Computed values

Task: estimate the r2SCAN result for monoclinic KHS(110) surface (space group P21/m) (9.5-Å-thick slab) (remark: doubtful: it includes the strain energy of another functional's geometry).
Answer: surface formation energy 0.1 J m-2